Computed values

[GGA-PBEsol] Mg2Hg4SeTe5 in Cm, No. 8: E_f = -0.39 eV/atom
[mTASK] CFN in Imm2, No. 44, pressure: 2 GPa: calculated lowest direct bandgap = 8.625 eV
[DFT-LDA] CrW4NbTiTa in R-3m, No. 166, ordered R-3m structure with 0% unlike-atom pairs: density of states N(E) averaged over approximately EF ± 0.4 eV = 0.835 states/eV per atom
[r²SCAN] Ta3Nb4Ir6 in R-3m, on the lattice of Ta3Nb4Co6: density of states N(E) averaged over approximately EF ± 0.4 eV = 0.674 states/eV per atom
[HSE] WCrN2 in R3m, No. 160, parallel spin configuration: maximum local spin moment = 2.485 μB
[mBJ] zinc metagermanate ilmenite: calculated E_gap = 4.47 eV
[MACE-MPA-0 (machine-learned potential)] LaNiGe in P63/mmc: incompressibility = 74 GPa
[GW (G0W0 from r2SCAN)] stannite HgCu2SiTe4 in I-42m, No. 121, pressure: 1 GPa: calculated lowest direct bandgap = 0.706 eV